First-principles data

crystal, symmetry, case, theory, remark, result
ordered In1.5Ga0.5O3, R3, -2.4% uniaxial deformation along [0001], DFT-PBE, -, "energy relative to the unstrained cell 4.132 meV/atom; uniaxial stress, positive in tension -4.067 GPa"
hafnium zirconium titanium nitride (Hf2ZrTiN4), Cm, "biaxially strained by +3% in the (010) plane, cell otherwise fixed", DFT-PBEsol, doubtful, energy relative to the unstrained cell 37.43 meV/atom
cobalt nickel silicide (Co3NiSi8), R-3m, under biaxial strain of -2% in the (10-10) plane, PET-OMat-S (machine-learned potential), -, "energy relative to the unstrained cell 8.807 meV/atom; mean in-plane stress, positive in tension -5.572 GPa"
ordered Sn0.4Si0.6, Cm, under biaxial strain of +2% in the (001) plane, DFT-r2SCAN, -, "energy relative to the unstrained cell 8.303 meV/atom; mean in-plane stress, positive in tension 2.576 GPa"
ZrTiO4, Cmmm, -0.8% biaxial strain in the (100) plane, DFT (LDA), -, "energy relative to the unstrained cell 2.585 meV/atom; mean in-plane stress, positive in tension -4.689 GPa"
wurtzite CdSe, P63mc, +3% uniaxial deformation along [11-20], DFT-PBE, -, "energy relative to the unstrained cell 3.246 meV/atom; uniaxial stress, positive in tension 1.207 GPa"
CoPtGeSi, Pmc21, -3% uniaxial deformation along [100], SevenNet-l3i5 (machine-learned potential), -, "energy relative to the unstrained cell 2.234 meV/atom; uniaxial stress, positive in tension -1.593 GPa"
K2TaNbO6, Amm2, +0.75% biaxial strain in the (001) plane, DFT-PBEsol, -, "energy relative to the unstrained cell 1.705 meV/atom; mean in-plane stress, positive in tension 3.103 GPa"
C, Fd-3m, -1.5% uniaxial deformation along [110], r²SCAN+D3(BJ), -, "energy relative to the unstrained cell 4.896 meV/atom; uniaxial stress, positive in tension -18.92 GPa"
ordered W0.5Mo0.5O3, P21/m, under biaxial strain of +3% in the (001) plane, DFT-PBE, doubtful, energy relative to the unstrained cell 18.04 meV/atom
Au2BiScO4, P-3m1, +1.5% biaxial strain in the (0001) plane, AM05, -, "energy relative to the unstrained cell 2.824 meV/atom; mean in-plane stress, positive in tension 1.782 GPa"
willemite-II Si3N4, I-43d, +2% biaxial strain in the (001) plane, PET-OMat-S+D3(BJ) (machine-learned potential), -, "energy relative to the unstrained cell 9.432 meV/atom; mean in-plane stress, positive in tension 7.625 GPa"